| Formula | System | Functional | Remark | Arrhenius activation energy E_a,f of the forward step, T = 250 °C [eV] | log10 of the forward rate constant in s⁻¹ at 250 °C | log10 of the backward rate constant (s⁻¹) at 250 °C |
|---|---|---|---|---|---|---|
| amorphous Al2O3 with 7.2 OH/nm² | reaction C11H19O2* + H* → Hthd at a full inhibitor layer of 2,2,6,6-tetramethyl-3,5-heptanedione (enol) (bound by Hthd + OH* → C11H19O2* + H2O; 1.8 per nm²), lateral cell area: 1.11 nm² | transition-state theory on optB88-vdW//r2SCAN+rVV10 | r2SCAN+rVV10 missed its lab check on layers' densities and losses; crowded by its periodic images; one patch of a glass that a learned potential made; the slab has a lower form | 1.36 | -0.1 | 12.3 |